Calculated properties

rev-vdW-DF2 gives decomposition of adsorbed CCHCHC to adsorbed CHCHC and adsorbed atomic carbon on the Ru(0001) surface (remark: this method missed its lab check) an activation barrier from the adsorbed reactant of 1.30 eV.